DFT results

formula & space group & case & theory & remark & substitution energy [eV] \\
\hline
monoclinic HfZr2Ti2N5 & #8 & O-for-N substitution (O(N)) (next to 1 Hf, 1 Ti and 4 Zr), 1 of 15 replaced & PBE & doubtful: it includes the strain energy of another functional's geometry & -1.45 \\
triclinic HfTi5N6 & #2 & C-for-N substitution (C(N)) (next to 2 Hf and 4 Ti), 1 of 12 replaced & RPBE & doubtful: it includes the strain energy of another functional's geometry & 1.12 \\